Simulation summary

Calculations on a free-standing (100) film of 6 cation layers cut from polar orthorhombic (Pca21) ZrO2 (polar axis c, 1×2 cell, bare, doped with 1 Hf for Zr per 51 Å² cell, dopants in the outermost cation layer) with r2SCAN on r2SCAN+rVV10 geometries (remark: the same calculation in r2SCAN+rVV10 missed its lab check; the doped film is only metastable; the doped film is only metastable with the dopants in the middle) yield a segregation energy from the film's middle (negative if favorable) of 0.075 eV per Hf.
With PBEsol on r2SCAN+rVV10 geometries, we obtain for a free-standing (0001) film of 6 cation layers cut from hexagonal (P-3m1) La2O3 (indexed on a 3.9 × 3.9 × 6.1 Å cell, 2×2 cell, bare, doped with 1 Hf for La and 1 N for O per 53 Å² cell, dopants in the second cation layer) (remark: the same calculation in r2SCAN+rVV10 missed its lab check) a segregation energy from the film's middle (negative if favorable) of -0.309 eV per Hf.
Calculations on a free-standing (111) film of 6 cation layers cut from cubic (fluorite, Fm-3m) CeO2 (1×2 cell, bare, doped with 1 Hf for Ce per 102 Å² cell, dopants in the second cation layer) with r2SCAN+rVV10 (remark: this method missed its lab check) yield a segregation energy from the film's middle (negative if favorable) of -0.036 eV per Hf.